First-principles data

Compound & System & Theory & Remark & Gibbs energy rise at 25 °C (between the two points that set ωB97M-V's barrier) [kJ/mol] \\
\hline
HF$_{2}$⁻-induced splitting of In(OH)$_{2}$(H$_{2}$O)-OIn(OH)$_{2}$(H$_{2}$O) (In$_{2}$O$_{3}$ model cluster) at its In–O bond under aqueous conditions & 3 further explicit waters, etchant at 1 mol/L, a path on which the metal first binds the new group & B3LYP-D4/C-PCM & this method missed its lab check; the metal has fewer neighbors than in many solids, so may react far more easily than its film; the metal may hold too few waters; ωB97M-V's barriers on metals are below measured ones; forms with a further bridge, which can be much lower, were left out & 29.3 \\
hydrolysis of the B-O bond in B(OH)$_{2}$-OSi(OH)$_{3}$ (a borosilicate glass cluster model) by water in aqueous solution & 3 further explicit waters, in pure water, associative path & B3LYP-D4/C-PCM & this method missed its lab check & 45.2 \\
the aqueous cleavage of the Si-H bond of Si(OH)F2-H by HF2⁻ & 3 further explicit waters, etchant at 1 mol/L, associative path & B3LYP-D4/C-PCM & this method missed its lab check & 51.6 \\
aqueous GeH$_{2}$(SiH$_{3}$)-SiH$_{3}$ + H$_{3}$PO$_{4}$ reaction (Ge–Si cleavage, SiGe cluster model) & 3 further explicit waters, etchant at 1 mol/L, direct path with no adduct & B3LYP-D4/C-PCM & this method missed its lab check; ωB97M-V's barriers for Ge and SiGe are far above those from measured etch rates & 190.6 \\
aqueous reaction in which the HO$_{2}$⁻ anion oxidizes the silicon–germanium bond of the SiGe model cluster SiH(GeH$_{3}$)$_{2}$-GeH$_{3}$ & 3 further explicit waters, etchant at 1 mol/L, multistep oxidation & B3LYP-D4/C-PCM & this method missed its lab check; ωB97M-V's barriers for Ge and SiGe are far above those from measured etch rates & 59.9 \\
hydrolytic cleavage of the Si–H bond in SiH(SiH$_{3}$)$_{2}$-H (a cluster representing silicon) in liquid water & no further explicit waters, etchant at 1 mol/L, direct path with no adduct & B3LYP-D4/C-PCM & this method missed its lab check & 193.4 \\
the aqueous oxidation of the Si-H bond of Si(OSiH3)(SiH3)(OH)-H (a cluster model of silicon with oxygen) by peracetic acid & 3 further explicit waters, etchant at 1 mol/L, multistep oxidation & B3LYP-D4/C-PCM & this method missed its lab check & 82.1 \\
cleavage of the Si–N bond by aqueous F⁻ in the Si(CH$_{3}$)(NH$_{2}$)$_{2}$-NHSiH$_{3}$ cluster model of SiCN & 3 further explicit waters, etchant at 1 mol/L, associative path & B3LYP-D4/C-PCM & this method missed its lab check; ωB97M-V's Si-N barriers are far below those from measured etch rates & 101.4 \\
cleavage of the Sn–O bond by aqueous F⁻ in the Sn(OH)$_{3}$-OSn(OH)$_{3}$ cluster model of SnO$_{2}$ & 4 further explicit waters, etchant at 1 mol/L, a path on which the metal first binds the new group & B3LYP-D4/C-PCM & this method missed its lab check; the metal has fewer neighbors than in many solids, so may react far more easily than its film; the metal may hold too few waters; ωB97M-V's barriers on metals are below measured ones; forms with a further bridge, which can be much lower, were left out & 50.9 \\
oxidation of the Si-Si linkage in SiH$_{2}$(OH)-Si(SiH$_{3}$)$_{3}$ (a molecular model of silicon) in aqueous media with H$_{2}$O$_{2}$ as the oxidant & 3 further explicit waters, etchant at 1 mol/L, multistep oxidation & B3LYP-D4/C-PCM & this method missed its lab check & 77.6 \\
oxidation of the Si-Si linkage in SiH$_{2}$(SiH$_{3}$)-SiH$_{3}$ (a molecular model of silicon) in aqueous media with Br$_{2}$ as the oxidant & 3 further explicit waters, etchant at 1 mol/L, one-step oxidation & B3LYP-D4/C-PCM & this method missed its lab check; a lower path may exist & 68.9 \\
neutral Si–Ge bond hydrolysis in SiH$_{2}$(OH)–Ge(GeH$_{3}$)$_{3}$ (SiGe cluster model) in water & 3 further explicit waters, in pure water, direct path with no adduct & B3LYP-D4/C-PCM & this method missed its lab check; ωB97M-V's barriers for Ge and SiGe are far above those from measured etch rates & 76.3 \\